Calculated properties

Zn5S2Se2Te (space group Imm2)
functional: DFT-PBEsol
elastic Debye temperature: 284.9 K

MnFePdNi(110) surface (space group P4mm), film 3.8 angstroms in thickness
functional: PW91
remark: doubtful: it includes the strain energy of another functional's geometry
surface energy: 1.88 J/m²

MgAl (space group R-3m)
functional: DFT-PBE
density of states within about 0.2 eV of the Fermi level: 0.397 states/eV per atom
mean Fermi velocity: 11.99 10⁵ m/s

In4AlN2Sb3 (space group R3m), (11-20) surface, 4.1 Å film
functional: DFT-PBE
electron affinity: 3.89 eV

gold monoselenide (AuSe) (space group C2/m), (010) surface plane, film 5.6 angstroms in thickness
functional: DFT (r2SCAN)
calculated band gap: 0.00 eV
expt.: bulk AuSe (α, C2/m): band gap = 0.6 eV (bulk)

Bi2Sb6SeS11 (space group Pm)
functional: MACE-MPA-0 (machine-learned potential)
remark: doubtful: it includes the strain energy of another functional's geometry
formation energy: -0.24 eV per atom

antimony(III) telluride (Sb2Te3) (space group Immm), (100) surface plane, film 8.6 angstroms in thickness
functional: DFT-PBE
remark: doubtful: the cells may differ in a second way, such as a distortion that only some of them made, so their differences needn't come from the stated change
work function: 4.30 eV
expt.: Sb2Te3 (R-3m): work function = 4.45 eV (bulk material)

WC-type niobium mononitride(11-20) surface (space group P-6m2), film 8.8 angstroms in thickness
functional: PET-OMAD-S (machine-learned potential)
surface energy: 2.82 J/m²

MoSi2-type FeAl2
functional: DFT (LDA)
volume: 12.0 Å³ per atom

Ga3AlN2P2 (space group Cm), (010) surface, 8.8 Å film
functional: r2SCAN+D3(BJ)
calculated band gap: 1.72 eV

FeNiP (space group P-62m), neutral antisite Fe on the Ni sublattice (FeNi), cell size N_atoms = 27
functional: DFT-PBEsol
mean outward shift of the defect site's first shell of neighbours: -0.028 Å
largest shift of a host atom: 0.039 Å

CdZnTe2 (space group I-42d), (110) surface, 4.5 Å film
functional: HSE06@PBE
electron affinity: 2.93 eV

Ti5Pd3Si8 (space group Pm)
functional: MACE-MPA-0 (machine-learned potential)
bulk modulus: 127 GPa

PtCoOSe (space group R3m)
functional: DFT-PBE
remark: doubtful: it includes the strain energy of another functional's geometry
formation energy: -0.19 eV per atom

diamond cubic silicon(001) surface (space group Fd-3m), 12.2 Å thick hydrogen-passivated film
functional: DFT-PBE
ionization potential: 5.00 eV

α-PbO2-type germania
functional: LAK
remark: doubtful: it includes the strain energy of another functional's geometry
formation energy: -1.88 eV per atom
expt.: GeO2 (phase not stated): formation enthalpy = -131.7 kcal/mol (298 K)